Simulation summary

Ca2CuSb (calcium copper antimonide) (No. 139) | optB88-vdW | compression modulus: 45 GPa
PdNi3Se6 (palladium nickel selenide) (No. 146), neutral Se-site vacancy (site 2 of 2), pure-element reservoirs, 30-atom supercell | MACE-MPA-0 (machine-learned potential) | ΔE_f: 0.93 eV
Ba2RuH6 (barium ruthenium hydride) (No. 225), neutral Ba-site vacancy, 36-atom simulation cell | SCAN+rVV10 | net μ_spin per cell: 2 μB | highest spin moment of any atom: 0.488 μB
Ca2Au3Ag (Fmmm) | DFT (PBEsol) | formation energy: -0.57 eV per atom
TlAlMo2O8 (thallium aluminum molybdenum oxide) (No. 164), neutral O-site vacancy (1-fold site), 36-atom simulation cell | r2SCAN meta-GGA | mean outward relaxation of the nearest neighbours around the defect: 0.228 Å | greatest distance moved by any host atom: 0.228 Å
GeSiO4 (Cm), B substituting for Ge, 25% B | r2SCAN meta-GGA | net μ_spin per cell: 1 μB | highest spin moment of any atom: 0.405 μB
Sc2TeSeCl2 (C2/c) | r2SCAN+D3(BJ) | volume per atom: 26.6 Å³/atom
TaNbGe (tantalum niobium germanide) (No. 62), Ge-site Si, substituted fraction x = 1/8 | HISS | N(E) within ~0.4 eV of E_F: 0.269 states/eV per atom
Nb48Te15Br (No. 200) | MS-PBEl | N(E) within ~0.4 eV of E_F: 0.532 states/eV per atom
MgLa2Zn4Si3 (magnesium lanthanum zinc silicide) (No. 115) | r2SCAN meta-GGA | formation energy: -0.46 eV per atom
BaPdO3 (barium palladium oxide) (No. 12) | DFT (PBEsol) | formation energy: -1.56 eV per atom
Pd7CuAs2 (palladium copper arsenide) (No. 139), (100) surface, 5.9 Å slab | HSE06 hybrid DFT | N(E) within ~0.2 eV of E_F: 0.270 states/eV per atom
Ag2ZnSiTe4 (I-4), Bi substituting for Si, 1 in 5 | BLYP+U (remark: doubtful) | net μ_spin per cell: 0.249 μB | highest spin moment of any atom: 0.023 μB
La-Rh-Zn compound La2Rh2Zn (No. 15), (001) surface, 7.7 Å slab | r2SCAN meta-GGA | surface formation energy: 1.27 J m-2
Al2Si2P3Br3 (No. 157), two-dimensional structure, layer number N = 1 | r2SCAN+D3(BJ) (remark: doubtful) | electron affinity χ: 3.50 eV
Ti-Ta-W-Mo compound TiTaWMo (No. 216), neutral Mo-on-W antisite, 32-atom simulation cell | r2SCAN+SOC | N(E) within ~0.4 eV of E_F: 1.155 states/eV per atom
ordered PtGe0.5Si0.5 (No. 26), neutral Pt-site vacancy (site 3 of 4), pure-element reservoirs, 32-atom supercell | r2SCAN+SOC (remark: doubtful: it includes the strain energy of another functional's geometry) | ΔE_f: 1.58 eV
TiTaCo2Al4 (P4mm), neutral Ti-on-Ta antisite, 32-atom cell, from the pure elements | r2SCAN+rVV10 | ΔE_f: -0.48 eV
Sr-Au compound SrAu3 (No. 166) | PET-OMAD-S (machine-learned potential) | volume per atom: 23.3 Å³/atom
W2NbS5Te (No. 8), two-dimensional structure, thickness of 2 layers | mBEEF | N(E) within ~0.2 eV of E_F: 0.347 states/eV per atom
Mg2SeI2 (No. 164), two-dimensional structure, thickness of 2 layers | SCAN+rVV10 | electron affinity χ: 3.33 eV
Ca2FeWO6 (calcium iron tungsten oxide) (No. 146), W-site Nb, substituted fraction x = 1/4 | PBEsol+DMFT | maximum long-time d-shell magnetic moment in the paramagnetic phase: 4.733 μB | largest instantaneous d-shell magnetic moment: 4.760 μB
PtTeSe4 (No. 12), two-dimensional structure, layer number N = 1 | DFT-LDA | ionization potential (IP): 5.47 eV
ordered Ta0.25Nb0.75Ru3 (No. 229) | HSE06 hybrid DFT | formation energy: -0.21 eV per atom